[PET-MAD corrected by r²SCAN, by classical dynamics] beta-Ag2Te [P21/c], element: Ag, temperature: 600, vacancies: 0: log10 of Ag's tracer diffusion coefficient (or its upper limit) at 600 K in the perfect crystal, in dynamics under a potential corrected by DFT = -4.70 cm²/s, activation energy of Ag's diffusion in the perfect crystal, in dynamics under a potential corrected by DFT = 0.14 eV